We ran r²SCAN on NaInSe2O8 in #12 and found that its electron effective mass along [010] is 0.38 m_e, its electron effective mass m* along a direction tilted 4° from the reciprocal axis a* is 0.56 m_e and its electron effective mass at 4° from the c axis is 0.75 m_e.

When InRh5Sc2B2 in #127 is calculated with r²SCAN, the average interband contribution to Im(ε) in the 800–2500 nm range is 34.

We ran r²SCAN on PtNbSi in #62 and found that its average interband contribution to Im(ε) in the 800–2500 nm range is 26.

When Pb3Ag3Eu2Ca in #187 is calculated with r²SCAN, the unscreened plasma frequency is 1.96 eV, the RMS Fermi velocity is 2.89 ×10⁵ m/s, the electrical resistivity times electron MFP is 41.6 ×10⁻¹⁶ Ω m², the min. plasma freq. is 1.49 eV, the maximum Drude plasma frequency is 2.15 eV and the ρ0λ along the best axis is 35.8 ×10⁻¹⁶ Ω m².

We ran r²SCAN on InZnNb2 in #123 and found that its wavelength at the reflectance minimum is 560 nm and its dip reflectivity R_dip is 49 %.

When TaPd2Au6 in C2/m is calculated with r²SCAN (remark: metallic, and in good metals electrons carry most of the heat), the bulk modulus divided by modulus of rigidity is 4.61, the P-wave velocity VP is 3.53 km s⁻¹, the shear-wave speed cs is 1.45 km s⁻¹, the Debye sound velocity vD is 1.64 km s⁻¹, the θD is 190 K and the minimum lattice thermal conductivity κ_min is 0.54 W m⁻¹ K⁻¹.

When ZnMo4V5 in #123 is calculated with r²SCAN, the ρ × λ (worst axis) is 26.4 ×10⁻¹⁶ Ω m².

When Hg3Rb4F10 in #139 is calculated with r²SCAN, the energy above hull (E_hull) is 6 meV/atom, the cohesion energy is 3.03 eV atom⁻¹, the density ρ is 5.71 g/cc and the heat of formation with spin-orbit effects included is -2.244 eV atom⁻¹.

When Rh2HgS4 in #227 is calculated with r²SCAN, the enthalpy of formation is -0.5 eV atom⁻¹.

When GaTaZr in #46 is calculated with r²SCAN, the enthalpy of formation is -0.4 eV atom⁻¹.

We ran r²SCAN on GaTi2C MAX phase and found that its magnitude of e²qQ/h at the Ga site is 65.3 MHz, its highest zero-field quadrupole resonance frequency of the Ga nuclei is 32.7 MHz, its main component Vzz of the EFG tensor at C is 0.26 ×10²¹ V/m² and its EFG asymmetry (C) is 0.00.

We ran r²SCAN on Cu2Rh2Fe in #166 and found that its unscreened plasma frequency is 4.78 eV, its RMS Fermi velocity is 4.39 ×10⁵ m/s, its electrical resistivity times electron MFP is 11.2 ×10⁻¹⁶ Ω m², its min. plasma freq. is 4.75 eV, its maximum Drude plasma frequency is 4.86 eV and its ρ0λ along the best axis is 9.85 ×10⁻¹⁶ Ω m².